Computed values

PbMnCl2I2, sheet, +4.8% biaxial strain in its plane; GGA-PBEsol; ⟨d<sub>NN</sub>⟩: 2.767 angstrom; distance between the outermost atomic planes: 3.623 angstrom; minimum first-shell coordination distance d<sub>min</sub> of I: 2.849 angstrom; distance from iodine to the furthest atom in its first coordination sphere: 3.208 angstrom
SnSi<sub>4</sub>C<sub>5</sub> [I-4m2], +1.5% biaxial strain parallel to (001), zero out-of-plane strain; GGA-PBE; ⟨d<sub>NN</sub>⟩: 1.954 angstrom; minimum first-shell coordination distance d<sub>min</sub> of C: 1.919 angstrom; distance from carbon to the furthest atom in its first coordination sphere: 2.153 angstrom
Al<sub>5</sub>GaP<sub>6</sub> [Pmm2], in the unit cell of GaAl<sub>5</sub>As<sub>6</sub>; GGA-PBEsol; ⟨d<sub>NN</sub>⟩: 2.458 angstrom; average of the 4 shortest interatomic distances from the P site: 2.459 angstrom
W<sub>2</sub>SeO<sub>9</sub> [Cmmm], in the unit cell of W<sub>2</sub>CrO<sub>9</sub>; GGA-PBE; ⟨d<sub>NN</sub>⟩: 1.874 angstrom; average of the 6 shortest interatomic distances from the Se site: 1.854 angstrom
Co<sub>2</sub>RhIr [R-3m], [0001], [1-100] shear strain component = +0.75%; GGA-PBEsol; ⟨d<sub>NN</sub>⟩: 2.563 angstrom; minimum first-shell coordination distance d<sub>min</sub> of Rh: 2.560 angstrom; distance from rhodium to the furthest atom in its first coordination sphere: 2.620 angstrom
ZnTi<sub>3</sub> [Pmm2], +1.5% biaxial strain parallel to (001), zero out-of-plane strain; GGA-PBEsol; ⟨d<sub>NN</sub>⟩: 2.789 angstrom; minimum first-shell coordination distance d<sub>min</sub> of Zn: 2.763 angstrom; distance from zinc to the furthest atom in its first coordination sphere: 2.890 angstrom
Al6Se5S, sheet, +0.5% biaxial strain in its plane; GGA-PBEsol; ⟨d<sub>NN</sub>⟩: 2.411 angstrom; distance between the outermost atomic planes: 4.961 angstrom; minimum first-shell coordination distance d<sub>min</sub> of S: 2.332 angstrom; distance from sulfur to the furthest atom in its first coordination sphere: 2.332 angstrom
AgCuAs2S2 [Pmn2_1], (010)-plane biaxial strain: -3%, cell clamped out of plane; GGA-PBE; ⟨d<sub>NN</sub>⟩: 2.299 angstrom; minimum first-shell coordination distance d<sub>min</sub> of Cu: 2.279 angstrom; distance from copper to the furthest atom in its first coordination sphere: 2.391 angstrom
ZrCl4 [C2/c], on the lattice of TiCl4; PBE+D3(BJ); ⟨d<sub>NN</sub>⟩: 2.383 angstrom; average of the 6 shortest interatomic distances from the Zr site: 2.488 angstrom
CsGeClI<sub>2</sub> [Pmmm], in the unit cell of CsSnClI<sub>2</sub>; GGA-PBE; ⟨d<sub>NN</sub>⟩: 3.202 angstrom; average of the 2 shortest interatomic distances from the Ge site: 2.766 angstrom
GeSnTe<sub>4</sub>, ultrathin sheet; GGA-PBEsol; ⟨d<sub>NN</sub>⟩: 2.825 angstrom; distance between the outermost atomic planes: 3.558 angstrom; length of lattice vector a: 3.880 angstrom; b: 6.820 angstrom; average of the 3 shortest interatomic distances from the Te site: 2.857 angstrom
TaZrSe<sub>2</sub>Te<sub>2</sub> [P-6m2], in the unit cell of WTaSe<sub>2</sub>Te<sub>2</sub>; rev-vdW-DF2; ⟨d<sub>NN</sub>⟩: 2.750 angstrom; average of the 6 shortest interatomic distances from the Zr site: 2.892 angstrom